First-principles data

Formula & Space group & Method & Result \\
\hline
Al2 Bi3 Rb3 & Cmcm & r²SCAN+rVV10 & Vzz(Al) -1.90 ×10²¹ V/m²; asymmetry parameter η of the Al EFG tensor 0.56; unsigned quadrupole coupling constant (QCC) of Al 6.72 MHz; highest-frequency Al NQR line 1.91 MHz \\
Cu1 Pt1 Zn2 & Pmmn & r2SCAN & Vzz(Cu) -2.02 ×10²¹ V/m²; asymmetry parameter η of the Cu EFG tensor 0.93; unsigned quadrupole coupling constant (QCC) of Cu 10.8 MHz; highest-frequency Cu NQR line 6.11 MHz; Vzz(Zn) 1.94 ×10²¹ V/m²; asymmetry parameter η of the Zn EFG tensor 0.48 \\
Cu2 Gd2 O2 S1 Te1 & P4mm & r2SCAN & Vzz(Cu) 1.82 ×10²¹ V/m²; asymmetry parameter η of the Cu EFG tensor 0.58; unsigned quadrupole coupling constant (QCC) of Cu 9.66 MHz; highest-frequency Cu NQR line 5.10 MHz; Vzz(O) 0.70 ×10²¹ V/m²; asymmetry parameter η of the O EFG tensor 0.89 \\
ZrTi2CuN & P4/mmm & r2SCAN & Vzz(Zr) -10.9 ×10²¹ V/m²; asymmetry parameter η of the Zr EFG tensor 0.00; unsigned quadrupole coupling constant (QCC) of Zr 46.6 MHz; highest-frequency Zr NQR line 14.0 MHz; Vzz(Ti) -9.56 ×10²¹ V/m²; asymmetry parameter η of the Ti EFG tensor 0.04 \\
Mg2 Pd3 Y2 & C2/m & r2SCAN & Vzz(Y) 4.70 ×10²¹ V/m²; asymmetry parameter η of the Y EFG tensor 0.82; Vzz(Mg) -1.35 ×10²¹ V/m²; asymmetry parameter η of the Mg EFG tensor 0.77; unsigned quadrupole coupling constant (QCC) of Mg 6.50 MHz; highest-frequency Mg NQR line 1.79 MHz \\
Cl8 Fr2 Hg3 & Cm & r²SCAN+rVV10 & Vzz(Fr) 13.5 ×10²¹ V/m²; asymmetry parameter η of the Fr EFG tensor 0.56 \\
Ba1 Bi1 Pd1 Sn1 & Cmcm & r²SCAN+rVV10 & Vzz(Ba) 2.34 ×10²¹ V/m²; asymmetry parameter η of the Ba EFG tensor 0.88; unsigned quadrupole coupling constant (QCC) of Ba 13.4 MHz; highest-frequency Ba NQR line 7.50 MHz; Vzz(Pd) 1.60 ×10²¹ V/m²; asymmetry parameter η of the Pd EFG tensor 0.75 \\
Ca2 Mg1 O3 & Immm & r2SCAN & Vzz(Ca) 0.90 ×10²¹ V/m²; asymmetry parameter η of the Ca EFG tensor 0.26; unsigned quadrupole coupling constant (QCC) of Ca 0.891 MHz; highest-frequency Ca NQR line 0.190 MHz; Vzz(Mg) 1.29 ×10²¹ V/m²; asymmetry parameter η of the Mg EFG tensor 0.57 \\